Computed values

| Formula | Functional | Remark | Result |
|---|---|---|---|
| Y_W–H_ad complex in free-standing monolayer 2H-WS₂ | HSE06 | a charge is only barely stable | most stable charge with Fermi level in mid gap -1 e; highest stable charge 1 e; lowest stable charge -2 e |
| freestanding 1T-HfS₂ monolayer with one Cr adatom | r²SCAN+rVV10 | - | most stable charge with Fermi level in mid gap 1 e |